{"formula": "Hf0.5Zr0.5O2 + 3.12 at.% La + 3.12 at.% P (cation basis), orthorhombic Pbca, antipolar", "case": "stress-free, one quasi-random Hf15Zr15LaPO64 cell", "xc": "HSE06 on r2SCAN+rVV10 geometries", "remark": "not checked against measurements", "highest occupied state relative to that of the ferroelectric Pca2_1 phase (anion alignment) [eV]": 0.07, "CBM relative to the polar Pca21 phase's CBM, anion-aligned [eV]": -0.05}
{"formula": "La/Cl co-doped Hf0.5Zr0.5O2 (antipolar o-phase, Pbca, 6.25% La on cation sites, 3.12% Cl on anion sites)", "case": "stress-free, one quasi-random Hf15Zr15La2O62Cl2 cell", "xc": "HSE06 on r2SCAN+rVV10 geometries", "remark": "not checked against measurements", "highest occupied state relative to that of the ferroelectric Pca2_1 phase (anion alignment) [eV]": -0.06, "CBM relative to the polar Pca21 phase's CBM, anion-aligned [eV]": -0.20}
{"formula": "Hf0.75Zr0.25O2 + 6.25 at.% Sr (cation basis), orthorhombic Pbca, antipolar, with 3.12% of O sites empty to balance the dopant charge", "case": "stress-free, one quasi-random Hf23Zr7Sr2O62 cell", "xc": "HSE06 on r2SCAN+rVV10 geometries", "remark": "not checked against measurements", "highest occupied state relative to that of the ferroelectric Pca2_1 phase (anion alignment) [eV]": -0.11, "CBM relative to the polar Pca21 phase's CBM, anion-aligned [eV]": 0.35}
{"formula": "HfO2 + 6.25 at.% Si + 6.25 at.% Ce (cation basis), orthorhombic Pbca, antipolar", "case": "stress-free, one quasi-random Hf28Si2Ce2O64 cell", "xc": "HSE06 on r2SCAN+rVV10 geometries", "remark": "not checked against measurements", "highest occupied state relative to that of the ferroelectric Pca2_1 phase (anion alignment) [eV]": 0.27, "CBM relative to the polar Pca21 phase's CBM, anion-aligned [eV]": -0.08}